DFT results

With r2SCAN+rVV10, we obtain for rutile TiO$_{2}$ with 2 Ti replaced by La and 2 interstitial hydrogen in a supercell of 8 formula units (lowest-energy config. found, stress = 0, SG P$\bar{1}$, ideal rutile axes a ≤ b) (remark: not checked against measurements; the rutile cell is probably only metastable; the rutile cell is partly reconstructed) a lattice constant a of 5.052 Å, a lattice constant b of 5.326 Å, a lattice constant c of 3.017 Å, a volume per formula unit of 39.30 Å³ and a largest deviation of a cell angle from 90° of 13.9 degrees.